substitution step from [WO<sub>2</sub>F<sub>3</sub>(H<sub>2</sub>O)]⁻ to [WOF<sub>4</sub>(OH)]⁻ in water (HF consumed, H<sub>2</sub>O released); r2SCAN-D4/SMD//B3LYP-D4 with no outer waters (remark: not checked against measurements, and ωB97M-V/SMD's mean absolute error on binding constants is 8.1 log units); log10 of the equilibrium constant at 25 °C 4.1
formation of [Si(C<sub>2</sub>O<sub>4</sub>)<sub>2</sub>(H<sub>2</sub>O)<sub>2</sub>] from [Si(C<sub>2</sub>HO<sub>4</sub>)(OH)<sub>3</sub>(H<sub>2</sub>O)] and C<sub>2</sub>H<sub>2</sub>O<sub>4</sub> in aqueous solution with release of 2 H<sub>2</sub>O, ligand, in any protonation state: oxalate; ωB97M-V/C-PCM//B3LYP-D4 with no outer waters (remark: not checked against measurements, and ωB97M-V/SMD's mean absolute error on binding constants is 8.1 log units); log10 of the equilibrium constant at 25 °C -1.0
the aqueous equilibrium [MoO3(OH)]⁻ + C6H6O ⇌ [MoO3(C6H5O)]⁻ + H2O, ligand, in any protonation state: phenolate; ωB97M-V/SMD//B3LYP-D4 with 12 explicit outer waters (remark: not checked against measurements, and ωB97M-V/SMD's mean absolute error on binding constants is 1.8 log units); log10 of the equilibrium constant at 25 °C -0.8; standard Gibbs energy of reaction at 25 °C 4.6 kJ/mol
substitution step from [SbF<sub>4</sub>(OH)<sub>2</sub>]⁻ to [SbF<sub>5</sub>(OH)]⁻ in water (HF consumed, H<sub>2</sub>O released); PBE0-D3(BJ)/SMD//B3LYP-D4 with 12 explicit outer waters (remark: not checked against measurements, and ωB97M-V/SMD's mean absolute error on binding constants is 1.8 log units); log10 of the equilibrium constant at 25 °C -1.0